Calculated properties

HSE06@PBE predicts that ordered Sn₀.₅Ge₀.₅Se (Pmc2₁) has a computed Eg^dir of 1.391 eV.